* monoclinic NaNiO2, (100) surface plane, film 7.5 angstroms in thickness: DFT (PBEsol) mean distance to the nearest neighbour 1.943 Å, distance between the film's outermost nuclei 7.308 Å, shortest distance between two atoms 1.820 Å